formula	space group	case	method	remark	result
one Li atom on suspended single-layer 1H-WSe<sub>2</sub> with a vacancy cluster of one W plus its six nearest-neighbour Se atoms	-	as adsorbed	r2SCAN+rVV10	-	electrons lost by Li according to Bader charge analysis 0.90 e; Hirshfeld-partitioned spin magnetization on Li 0.00 μB; total magnetic moment 1 μB; shortest lithium–tungsten distance 3.31 Å
single Li atom on unsupported pristine trigonal-prismatic (1H) monolayer MoS<sub>2</sub> at 4% equibiaxial tensile strain	-	as adsorbed	r2SCAN+rVV10	-	electrons lost by Li according to Bader charge analysis 0.91 e; shortest lithium–sulfur distance 2.41 Å; shortest lithium–molybdenum distance 2.97 Å
interstitial Li in borosilicate glass at 4 B : 15 Si	-	charge state 0, averaged over cells	r2SCAN	the glass is a bond-switching model; charge or spin leaves the guest in some cells	QTAIM charge of Li at the start of migration 0.92 e; net spin moment at the initial site of the migration path 1 μB; shortest interatomic distance to Li in the initial state of migration 1.90 Å; deformation energy of the glass, initial site of the hop 4.03 eV
GaAs	F-43m	Li interstitial at an extrinsic (111) SF, net charge +1 e	r2SCAN (VASP)	-	Bader charge of Li at the lowest-energy site in or adjacent to the fault 0.9 e; minimum Li–As separation for the most stable site at or adjacent to the fault 2.497 Å; net atomic charge of Li from Bader analysis, far from the fault 0.9 e; smallest lithium–arsenic separation well away from the fault 2.496 Å
WC	P-6m2	Li on W's site	r2SCAN	-	QTAIM atomic charge q(Li) 0.85 e; Li magnetic moment 0.0 μB; defect relaxation volume -0.8 Å3; closest Li-C contact 2.29 Å; closest Li-W contact 2.77 Å
Li adatom on freestanding pristine h-BN monolayer, biaxially stretched by 2%	-	as adsorbed	r2SCAN+rVV10	-	electrons lost by Li according to Bader charge analysis 0.18 e; Hirshfeld-partitioned spin magnetization on Li 0.75 μB; total magnetic moment 1 μB; shortest lithium–nitrogen distance 2.44 Å